Computed values

Within SevenNet-l3i5 (machine-learned potential), LaRbK2I6 [R3] is found to have a lowest zone-center optical phonon frequency (negative if imaginary) of 20.63 cm⁻¹.
CuCd2GaSe4 [I-4] (-1.2% biaxial strain in the (110) plane) was studied in HSE, where its calculated bandgap energy equals 1.23 eV.